First-principles data

DFT-r2SCAN gives cubic MgPtBi (No. 216) a structural energy difference, PbFCl prototype minus this structure of 139 meV per atom.